DFT results

Q: What does PBEsol give for GaSc3N4 (space group P-43m)?
A: The bulk modulus B is 153 GPa.

Task: estimate the PET-OMat-S (machine-learned potential) result for Zn2HgTe3 (space group Imm2).
Answer: bulk modulus B 39 GPa

Task: estimate the PET-OMat-S (machine-learned potential) result for Fe2CoNiB2 (space group Pma2, no. 28).
Answer: bulk modulus B 214 GPa

Q: What does PET-MAD-S 1.6 (machine-learned potential) give for Ta5AlC6 (space group Pmmm, no. 47)?
A: The bulk modulus B is 274 GPa.

Q: What does SevenNet-l3i5 (machine-learned potential) give for Mg2ZrTiO6 (space group P4/mmm)?
A: The bulk modulus B is 169 GPa.

Q: What does r2SCAN give for ScGaO3 (space group Pm-3m)?
A: The bulk modulus B is 209 GPa.

Q: What does PBE give for hexagonal ZnTe (space group P63mc, no. 186)?
A: The bulk modulus B is 46 GPa.
In the lab, ZnTe (cubic ZnS type, F-43m) shows a bulk modulus of 51 GPa (mean cation polyhedral modulus, equals crystal's by symmetry).

Task: estimate the MACE-MPA-0 (machine-learned potential) result for SnGe4Si (space group P3m1).
Answer: bulk modulus B 67 GPa

Task: estimate the r2SCAN result for W2MoN3 (space group P-6m2).
Answer: bulk modulus B 373 GPa

Q: What does PET-OMAD-S (machine-learned potential) give for TaMo2CN2 (space group P-6m2, no. 187)?
A: The bulk modulus B is 338 GPa.

Q: What does PET-OMat-S+D3(BJ) (machine-learned potential) give for ZrSiC2 (space group P63mc, no. 186)?
A: The bulk modulus B is 159 GPa.

Task: estimate the PBEsol result for ScIrSi3 (space group I4mm, no. 107).
Answer: bulk modulus B 139 GPa

Task: estimate the PBE result for Ba2ZrNbO6 (space group P4/mmm, no. 123).
Answer: bulk modulus B 158 GPa

Task: estimate the WC result for fcc Cd (under 8 GPa).
Answer: bulk modulus B 119 GPa
Measurements on Cd (P63/mmc) at ambient pressure find a bulk modulus of 47 GPa.

Q: What does PBE give for GaAl7 (space group P4/mmm)?
A: The bulk modulus B is 70 GPa.

Task: estimate the MACE-MPA-0 (machine-learned potential) result for zinc-blende Si0.5Ge0.5.
Answer: bulk modulus B 75 GPa

Task: estimate the PBEsol result for NaSbO3 (space group P4/mbm).
Answer: bulk modulus B 149 GPa

Q: What does MACE-MPA-0+D3(BJ) (machine-learned potential) give for LaYAl2O6 (space group P4/mmm, no. 123)?
A: The bulk modulus B is 200 GPa.

Task: estimate the PBE result for Ba2AlTaO6 (space group Fm-3m, no. 225).
Answer: bulk modulus B 161 GPa

Q: What does PET-OMAD-S (machine-learned potential) give for Ga2AlSbAs2 (space group I-4m2)?
A: The bulk modulus B is 58 GPa.

Task: estimate the PBE result for RuCu (space group P4/mmm, no. 123).
Answer: bulk modulus B 208 GPa

Task: estimate the PBE result for Zr8O13 (space group R-3).
Answer: bulk modulus B 144 GPa

Task: estimate the PET-OMAD-S (machine-learned potential) result for BiGaPSb (space group Pmm2).
Answer: bulk modulus B 42 GPa

Q: What does MACE-MPA-0 (machine-learned potential) give for Mn8CN (space group Fm-3m)?
A: The bulk modulus B is 145 GPa.